Simulation summary

Task: estimate the RPBE//rev-vdW-DF2 result for the reaction NH3* → NH2* + H* on Ru(0001) precovered with 9.8 CH per nm² (1.02 nm² cell) (remark: the barrier may be too high, as the path starts above the reactants' lowest state).
Answer: activation barrier relative to the adsorbed reactant 1.35 eV, activation energy of the reverse reaction from the separately adsorbed products 1.33 eV and TS energy shift, covered minus clean surface, gas-referenced 0.24 eV

Task: estimate the RPBE//rev-vdW-DF2 result for the ring-opening step cyclo[CCH(O)CH₂CH₂CCHCH₂CH]* -> CCHCH₂CHCCH₂CH₂CHO* on the Ir(111) surface.
Answer: activation barrier relative to the adsorbed reactant 0.87 eV

Task: estimate the optB88-vdW//rev-vdW-DF2 result for CH₃CH₂CH₂(ads) → CH₃CHCH₂(ads) + H(ads) on the Mo(321) surface (remark: the same calculation in rev-vdW-DF2 missed its lab check).
Answer: activation barrier relative to the adsorbed reactant 0.19 eV

Q: What does r2SCAN+rVV10//rev-vdW-DF2 give for the reaction MoH2Cp2* → MoHCp2* + H* on Si-terminated tetragonal MoSi2(112) (remark: the same calculation in rev-vdW-DF2 missed its lab check)?
A: The activation barrier relative to the adsorbed reactant is 0.40 eV and the transition-state energy referenced to the vapor-phase reactant is -1.05 eV.

Q: What does rev-vdW-DF2 give for the reaction SiCl2N(CH3)2* → N(CH3)2* + SiCl2* on Si/Ti-terminated C54-TiSi2(131) (axes a < b < c) (remark: this method missed its lab check)?
A: The activation barrier relative to the adsorbed reactant is 1.00 eV.

Q: What does rev-vdW-DF2 give for the reaction Rh(Me-amd)* → Rh* + Me-amd* on Rh(111) (Me-amd: N,N'-dimethylacetamidinate) (remark: this method missed its lab check; the saddle has no imaginary mode on a rigid slab)?
A: The activation barrier relative to the adsorbed reactant is 0.12 eV.

Task: estimate the r2SCAN+rVV10//rev-vdW-DF2 result for Mo(NH₃)F₆_ads → MoF₆_ads + NH₃_ads on Mo₂N(001) (β phase, Mo/N surface termination) (remark: the same calculation in rev-vdW-DF2 missed its lab check; may include the slab's own magnetism).
Answer: activation barrier relative to the adsorbed reactant 1.13 eV

Task: estimate the optB88-vdW//rev-vdW-DF2 result for CH₃C(O)CHC(CH₂)O* dissociation to CH₃CCHC(CH₂)O* + O* on the NiSi(111) surface exposing both Ni and Si (remark: the same calculation in rev-vdW-DF2 missed its lab check; the barrier may be far too high, as the path may not begin at the reactant's lowest pose).
Answer: activation barrier relative to the adsorbed reactant 0.73 eV